First-principles data

Q: What does LAK on r2SCAN geometries give for a Zn atom (bonded to 4 O; 2.97 Å from the defect) at an O vacancy holding one H (charge -1; as H on metal; the missing O was bonded to 1 In, 1 Ga and 1 Zn; nearest metals Zn at 1.8 Å, In at 2.4 Å, Ga at 2.8 Å, In at 2.9 Å and Zn at 3.0 Å) in InGaZnO4 (amorphous, low density, 5.53 g/cm³) (remark: such values missed their lab check; a learned potential made the glass; metals trap two of the electrons, and in HSE06 such forms are almost never as stable as charge +1; includes a lasting rearrangement of the glass)?
A: The ⁶⁷Zn NMR quadrupolar coupling parameter C_Q is 7.0 MHz.